indium gallium oxide (amorphous, 1 In per 5 Ga), O atom (bonded to 3 Ga; 3.01 Å from the defect) at interstitial H (charge -1; as a hydroxyl; nearest metals Ga at 2.6 Å, In at 2.7 Å, Ga at 2.8 Å, Ga at 2.9 Å and Ga at 3.2 Å) by r2SCAN (remark: such values missed their lab check; a learned potential made the glass; metals trap two of the electrons, and in HSE06 such forms are almost never as stable as charge +1; includes a lasting rearrangement of the glass) => ¹⁷O quadrupolar coupling constant C_Q 5.74 MHz, EFG asymmetry parameter η 0.22
amorphous In-Ga-Zn-O (In:Ga:Zn = 2:1:2), O atom (bonded to 1 In and 2 Ga at 1.86 to 2.08 Å), defect-free, quenched sample 6 by HSE06 on r2SCAN geometries (remark: such values missed their lab check; a learned potential made the glass) => ¹⁷O quadrupolar coupling constant C_Q 5.81 MHz
amorphous In-Ga oxide (In:Ga = 1:2), O atom (bonded to 2 In and 1 Ga at 1.81 to 2.22 Å), defect-free, quenched sample 6 by r2SCAN (remark: such values missed their lab check; a learned potential made the glass) => ¹⁷O quadrupolar coupling constant C_Q 5.56 MHz, EFG asymmetry parameter η 0.21
amorphous In-Ga-Zn-O (In:Ga:Zn = 2:1:3), O atom (bonded to 3 In and 1 Zn at 1.99 to 2.21 Å) (the lower in coupling of 2 such), defect-free, quenched sample 5 by HSE06 on r2SCAN geometries (remark: such values missed their lab check; a learned potential made the glass) => ¹⁷O quadrupolar coupling constant C_Q -3.17 MHz
amorphous In-Ga-Zn oxide (In:Ga:Zn = 4:1:1), O atom (bonded to 3 In at 2.08 to 2.13 Å), defect-free, quenched sample 6 by r2SCAN (remark: such values missed their lab check; a learned potential made the glass) => ¹⁷O quadrupolar coupling constant C_Q 4.81 MHz, EFG asymmetry parameter η 0.66
indium zinc oxide (amorphous, 2 In per 1 Zn), O atom (bonded to 2 In and 2 Zn; 2.79 Å from the defect) at an O vacancy (charge 0; the missing O was bonded to 3 In; nearest metals In at 1.6 Å, In at 2.0 Å, In at 2.1 Å, Zn at 3.6 Å and Zn at 3.6 Å) by HSE06 on r2SCAN geometries (remark: such values missed their lab check; a learned potential made the glass; the sign means little, as η is near 1) => ¹⁷O quadrupolar coupling constant C_Q 1.91 MHz
amorphous In-Zn oxide (In:Zn = 5:1), O atom (bonded to 2 In and 1 Zn; 2.81 Å from the defect) at an O vacancy (charge 0; the missing O was bonded to 3 In; nearest metals In at 1.8 Å, In at 1.9 Å, In at 2.2 Å, Zn at 3.4 Å and Zn at 3.5 Å) by LAK on r2SCAN geometries (remark: such values missed their lab check; a learned potential made the glass; it may ionize in a larger cell; includes a lasting rearrangement of the glass) => ¹⁷O quadrupolar coupling constant C_Q 3.93 MHz
amorphous In-Ga-Zn-O (In:Ga:Zn = 3:2:1), O atom (bonded to 4 In; 2.99 Å from the defect) at an O vacancy (charge +2; the missing O was bonded to 2 In and 1 Ga; nearest metals Ga at 2.1 Å, In at 2.4 Å, In at 2.4 Å, In at 3.5 Å and Ga at 3.7 Å) by r2SCAN (remark: such values missed their lab check; a learned potential made the glass) => ¹⁷O quadrupolar coupling constant C_Q -1.53 MHz, EFG asymmetry parameter η 0.79
indium zinc oxide (amorphous, 1 In per 3 Zn), O atom (of a hydroxyl; neighbours Zn at 2.06 Å (which has 4 O), In at 2.16 Å (5 O), In at 2.30 Å (6 O); H at 1.019 Å; 1.02 Å from the defect) at interstitial H (charge +1; as a hydroxyl; nearest metals Zn at 2.3 Å, Zn at 2.4 Å, In at 2.6 Å, In at 2.8 Å and In at 2.9 Å) by HSE06 on r2SCAN geometries (remark: such values missed their lab check; a learned potential made the glass; the sign means little, as η is near 1) => ¹⁷O quadrupolar coupling constant C_Q -3.33 MHz, EFG asymmetry parameter η 0.91
indium gallium oxide (amorphous, 2 In per 1 Ga), O atom (bonded to 1 In and 2 Ga; 2.99 Å from the defect) at an O vacancy (charge +2; the missing O was bonded to 2 In and 2 Ga; nearest metals In at 2.1 Å, Ga at 2.2 Å, In at 2.2 Å, Ga at 2.5 Å and Ga at 3.7 Å) by HSE06 on r2SCAN geometries (remark: such values missed their lab check; a learned potential made the glass) => ¹⁷O quadrupolar coupling constant C_Q 4.05 MHz
amorphous In-Ga-Zn oxide (In:Ga:Zn = 1:1:2), O atom (bonded to 2 Ga and 1 Zn; 3.18 Å from the defect) at an O vacancy holding one H (charge +1; as H on metal; the missing O was bonded to 2 Ga and 1 Zn; nearest metals Ga at 1.7 Å, Zn at 2.1 Å, Ga at 2.4 Å, Zn at 3.5 Å and Zn at 3.6 Å) by HSE06 on r2SCAN geometries (remark: such values missed their lab check; a learned potential made the glass) => ¹⁷O quadrupolar coupling constant C_Q 5.65 MHz
gallium zinc oxide (amorphous, 5 Ga per 1 Zn), O atom (bonded to 2 Ga and 1 Zn; 3.59 Å from the defect) at interstitial H (charge +1; as a hydroxyl; nearest metals Ga at 2.5 Å, Ga at 2.5 Å, Ga at 2.8 Å, Zn at 3.1 Å and Zn at 3.3 Å) by HSE06 on r2SCAN geometries (remark: such values missed their lab check; a learned potential made the glass) => ¹⁷O quadrupolar coupling constant C_Q 5.90 MHz
amorphous InGaZnO4 (cooled at 3 K/ps), O atom (bonded to 1 In and 2 Ga; 2.58 Å from the defect) at an O vacancy with one H 2.9 Å away (charge -1; as H on metal; the missing O was bonded to 3 In; the metals nearest to the vacant site are In at 1.9 Å, In at 1.9 Å, In at 2.0 Å, Zn at 2.9 Å and Ga at 3.5 Å) by LAK on r2SCAN geometries (remark: such values missed their lab check; a learned potential made the glass; metals trap two of the electrons, and in HSE06 such forms are almost never as stable as charge +1; includes a lasting rearrangement of the glass) => ¹⁷O quadrupolar coupling constant C_Q 5.73 MHz
amorphous In-Ga-Zn oxide (In:Ga:Zn = 2:3:1), O atom (bonded to 2 In, 1 Ga and 1 Zn; 3.05 Å from the defect) at an O vacancy (charge 0; the missing O was bonded to 2 In and 1 Ga; nearest metals Ga at 1.5 Å, In at 2.4 Å, In at 2.5 Å, Zn at 2.9 Å and Ga at 2.9 Å) by HSE06 on r2SCAN geometries (remark: such values missed their lab check; a learned potential made the glass) => ¹⁷O quadrupolar coupling constant C_Q -2.19 MHz
amorphous In-Ga-Zn-O (In:Ga:Zn = 1:4:1), O atom (bonded to 1 In and 2 Ga; 2.99 Å from the defect) at an O vacancy (charge 0; the missing O was bonded to 1 In, 1 Ga and 1 Zn; nearest metals Ga at 1.5 Å, In at 1.6 Å, Zn at 2.2 Å, Ga at 3.3 Å and Ga at 3.6 Å) by LAK on r2SCAN geometries (remark: such values missed their lab check; a learned potential made the glass) => ¹⁷O quadrupolar coupling constant C_Q 5.03 MHz
amorphous In-Ga-Zn-O (In:Ga:Zn = 1:2:1), O atom (bonded to 2 In and 1 Ga; 2.56 Å from the defect) at an O vacancy (charge 0; the missing O was bonded to 1 In and 2 Ga; nearest metals Ga at 1.5 Å, Ga at 1.6 Å, In at 2.3 Å, Zn at 2.9 Å and Zn at 2.9 Å) by r2SCAN (remark: such values missed their lab check; a learned potential made the glass) => ¹⁷O quadrupolar coupling constant C_Q 6.77 MHz, EFG asymmetry parameter η 0.34